At the r2SCAN meta-GGA level, Hf2Ni2Sn [P-3m1] shows a density of 10.85 g/cm³, an energy above competing phases of 209 meV/atom, a cohesive energy of 5.46 eV/atom and a states at Fermi level of 0.16 per eV per atom.

At the r2SCAN meta-GGA level, Ta2Be2B2H [P-6m2] shows a density of 10.89 g/cm³, an energy above competing phases of 159 meV/atom, a cohesive energy of 5.93 eV/atom and a states at Fermi level of 0.17 per eV per atom.